{"formula": "Ba8Nb7O24", "sg": "P3m1", "xc": "r2SCAN", "volumetric mass density [g/cc]": 6.27, "decomposition energy (negative if stable) [meV atom⁻¹]": 32, "crystal binding energy relative to isolated atoms [eV atom⁻¹]": 6.46, "Fermi-level density of states [per eV per atom]": 0.13}
{"formula": "SnIr2TeSe2", "sg": "P21", "xc": "r2SCAN+rVV10", "volumetric mass density [g/cc]": 10.74, "decomposition energy (negative if stable) [meV atom⁻¹]": 166, "crystal binding energy relative to isolated atoms [eV atom⁻¹]": 4.65, "Fermi-level density of states [per eV per atom]": 0.31}